Calculated properties

[r2SCAN] KYAg8 (space group C2/m): electronic DOS in a window of about ±0.2 eV centered on the Fermi energy = 0.308 states/eV per atom